α-arsenic triselenide, arsenic-site magnesium (Mg_As), on the 4e site with 3 Se neighbours at a mean 2.42 Å by r2SCAN+rVV10 with HSE06 band edges (remark: this method missed its lab check) => charge-state transition level (-/+) referenced to the VBM 0.55 eV, charge-state transition level (-/+) under the CBM 1.45 eV
cubic tungsten (W) (space group Im3̄m, #229), Os solute substituting for W at the edge dislocation with Burgers vector 1/2⟨111⟩, Burgers vector 1/2⟨111⟩, line along ⟨112⟩, glide plane (110), one defect per 7.7 Å of line by PBEsol => Os nearest-neighbour distance at the dislocation core 2.48 Å, Löwdin Q(Os), core site 0.23 e, distance of the lowest-energy site from the dislocation core centre 1.0 Å, excess Voronoi volume of the lowest-energy site, evaluated in the undecorated dislocation core -2.8 %
isolated slab with 8 metal-atom layers built from bulk P21/c Hf₀.₅Zr₀.₅O₂ in the (110) orientation, Hf and Zr in alternate planes, with 5 H2O taken up on each face per 38 Å² cell by r2SCAN+rVV10 (remark: not checked against measurements; some molecules are loosely bound and turn easily; sensitive to the arrangement of H) => percentage change from bulk in the separation of cation layers 7 and 8 (labelled from the surface whose vacuum level is higher) 2.7 %
HCN* → CH* + N* on Ru(101̄5) by optB88-vdW//rev-vdW-DF2 (remark: not checked against measurements) => surface reaction energy ΔE, each adsorbate in its own cell -0.40 eV
HfO₂ (amorphous, surface OH: 6.7 nm⁻²), band of the bend of OH bonded to two Hf (the highest in wavenumber of 5 such; one mode per cell), 1.2 nm² cell by r2SCAN+rVV10 (remark: not checked against measurements; one small patch, and a learned potential made the glass) => IIR per cell (E ⊥ surface) 3.2 km/mol
wurtzite Al0.67Sc0.33N with B on 8.33% of the cation sites, (0001) film at -1% biaxial strain, one quasi-random Al28Sc16B4N48 cell by r2SCAN+rVV10 => mean Z*⊥(Al), perpendicular to c 2.64 e, average Born effective charge of Al along the c axis 2.75 e, mean Z*⊥(Sc), perpendicular to c 3.12 e, average Born effective charge of Sc along the c axis 3.33 e, mean Z*⊥(B), perpendicular to c 2.39 e, average Born effective charge of B along the c axis 2.44 e
hexagonal hafnium (Hf) (space group P6₃/mmc, #194), copper at an interstitial site (Cuᵢ) by r2SCAN (remark: not checked against measurements) => Cu defect formation energy (reference: elemental bulk Cu) 2.16 eV
substitutional N on the O site in amorphous In-Zn-O (In:Zn = 2:1), at an O site originally bonded to Zn at 1.87 Å, In at 2.04 Å, Zn at 2.05 Å by DD-PBE0 (remark: a learned potential made the glass; not checked against measurements, and a related check on crystals missed; one site in one model) => charge-state transition level (-/+) under the CBM 0.45 eV, charge-state transition level (-/+) referenced to the VBM 2.03 eV
4H-silicon carbide (space group P6₃mc, #186), vacancy–boron defect pair (V_C–B_Si), 4H polytype, charge +1, on the C site with 4 Si at 1.88 to 1.90 Å and the Si site with 4 C at 1.89 to 1.90 Å, atom: C with 1 B at 1.64 Å and 3 Si at 1.91 to 1.92 Å, 1.6 Å from the defect by r2SCAN (remark: the vacancy's electrons may be shared out unevenly) => ground-state Bader charge of C -2.61 e, shift in the QTAIM atomic charge of C from its value in the defect-free crystal 0.12 e
CH₂CCHCCH(ads) → CH₂CCHCC(ads) + H(ads) on RhAl(110) with mixed Al/Rh termination by r2SCAN+rVV10//rev-vdW-DF2 (remark: not checked against measurements) => surface reaction energy ΔE, each adsorbate in its own cell 0.54 eV
antiparallel-stacked bilayer PtS₂ (AbC CbA), at -2% biaxial strain, sites lettered from the bottom, anions in capitals by r2SCAN+rVV10 (remark: not checked against measurements) => stacking energy with respect to AbC AcB 85.41 meV per unit cell, interlayer distance between facing atomic planes 3.749 Å
gas-phase dissociative ionization e⁻ + ZnCpEt → ZnCp⁺ + C2H5 + 2 e⁻ by PBE0-D3(BJ)//ωB97X-D3(BJ) (remark: not checked against measurements) => thermochemical threshold at 0 K 10.24 eV